cubic Ag<sub>3</sub>BiSe<sub>4</sub> [P-43m]
functional: rSCAN
near-Fermi-level density of states (DOS, window half-width ≈ 0.2 eV): 0.560 states/eV per atom

hexagonal RhCo<sub>3</sub> [P-6m2]
functional: HSE
net spin moment: 1.58 μ_B/atom

orthorhombic In<sub>3</sub>Ga<sub>2</sub>As<sub>3</sub>Sb<sub>2</sub> [Imm2], +3% [010] uniaxial strain, lateral dimensions fixed
functional: r²SCAN
mean nearest-neighbour distance: 2.639 angstrom
minimum distance from Ga to its nearest neighbors: 2.540 angstrom
longest center-to-vertex distance in the Ga coordination polyhedron: 2.688 angstrom

triclinic Mg<sub>3</sub>HgZn<sub>2</sub>S<sub>6</sub> [P1], Cm ordered phase, 40% dissimilar pairs
functional: GGA-PBEsol
volume per atom: 21.8 Å³/atom

trigonal ordered Sr<sub>0.25</sub>Ba<sub>0.75</sub>Au [P3m1], using the SrCa<sub>3</sub>Au<sub>4</sub> cell parameters
functional: r²SCAN
near-Fermi-level density of states (DOS, window half-width ≈ 0.2 eV): 0.616 states/eV per atom
Hill-averaged shear modulus G<sub>H</sub>: 9.64 GPa
modulus of elasticity (Hill average): 25.83 GPa
elastic modulus C<sub>11</sub>: 89.24 GPa
elastic modulus C<sub>12</sub>: 68.44 GPa
elastic modulus C<sub>13</sub>: 21.88 GPa

C22H18O2 [P-1], at 2 GPa
functional: rVV10
longest center-to-vertex distance in the C coordination polyhedron: 1.518 angstrom
relative change in volume ΔV/V<sub>0</sub>: -10.02 %

tetragonal Ta<sub>4</sub>FeIr<sub>3</sub> [I4/mmm], using the Hf<sub>4</sub>FeIr<sub>3</sub> cell parameters
functional: GGA-PBEsol
remark: doubtful: a control may not isolate what it is meant to, or may not be quite as described
incompressibility: 141 GPa

Ti2GaAl3 [R-3m]
functional: HSE
remark: without LO-TO splitting
top zone-centre optical mode: 549 cm⁻¹

Zr3TiO8 [I-42m]
functional: optB88-vdW
hole effective mass (harmonic mean over directions): 1.651 m0

B2 IrAl [Pm-3m], +1.5% uniaxial strain along [001], other dimensions held
functional: r²SCAN
remark: doubtful
Fermi-surface average of v<sub>F</sub>: 4.197 10⁵ m/s

rhombohedral Sc<sub>2</sub>TiInO<sub>6</sub> [R3], under 6 GPa pressure
functional: r²SCAN
relative change in volume ΔV/V<sub>0</sub>: -2.987 %

orthorhombic LaPdZn [Pnma], uniaxial strain ∥ [001]: -1%
functional: HSE12s
volume per atom: 22.0 Å³/atom

rhombohedral CrOsCo<sub>4</sub>Al<sub>2</sub> [R-3m]
functional: PET-OMat-S (machine-learned potential)
Hill-averaged shear modulus G<sub>H</sub>: 79.53 GPa
modulus of elasticity (Hill average): 212.1 GPa
elastic modulus C<sub>11</sub>: 358.1 GPa
elastic modulus C<sub>12</sub>: 156.3 GPa
elastic modulus C<sub>13</sub>: 117.8 GPa
elastic modulus C<sub>33</sub>: 411.8 GPa

tetragonal ScTa<sub>2</sub>Sn<sub>4</sub> [I4/mmm]
functional: HSE
remark: without LO-TO splitting
top zone-centre optical mode: 203 cm⁻¹

monoclinic Cd<sub>2</sub>HgZnS<sub>4</sub> [Pm], biaxially strained by -3% in the (001) plane
functional: Stillinger-Weber (force field)
volume per atom: 22.7 Å³/atom

orthorhombic Ga<sub>6</sub>AlN<sub>3</sub>As<sub>4</sub> [Imm2], applied [010]–[001] shear of +3.38%
functional: N12
energy relative to the unstrained structure: 3.985 meV atom⁻¹
shear stress σ<sub>s</sub>: 2.214 GPa

orthorhombic MgHgZnTe<sub>3</sub> [Imm2], applied [010]–[001] shear of +5.4%
functional: GGA-PBEsol
calculated smallest valence-to-conduction band gap at the same k-point: 0.576 eV

ScCoTiSi2 [C2/m]
functional: r²SCAN
E<sub>form</sub>: -0.78 eV/atom

triclinic CdMgZn<sub>3</sub>O<sub>5</sub> [P1], uniaxial strain ∥ [010]: -1.2%
functional: HSE
longest center-to-vertex distance in the O coordination polyhedron: 2.195 angstrom
average transverse strain: 0.431 %

tetragonal RuAu<sub>3</sub>Al<sub>4</sub> [P4/mmm]
functional: optPBE-vdW
near-Fermi-level density of states (DOS, window half-width ≈ 0.2 eV): 0.422 states/eV per atom

tetragonal Cd<sub>3</sub>PtAu<sub>2</sub> [P4/mmm]
functional: r²SCAN
remark: without LO-TO splitting
top zone-centre optical mode: 152 cm⁻¹

Pb3SnTe3S [Cm]
functional: SCAN
calculated electronic band gap: 0.68 eV

BiGaTe3 [R3m]
functional: LAK
near-Fermi-level density of states (DOS, window half-width ≈ 0.2 eV): 0.582 states/eV per atom

rhombohedral Rb<sub>3</sub>K<sub>2</sub>CuAsP [R-3m], R-3m ordered phase, 0% dissimilar pairs
functional: PET-MAD-S 1.6 (machine-learned potential)
ΔE relative to the R3m configuration: 0.944 meV atom⁻¹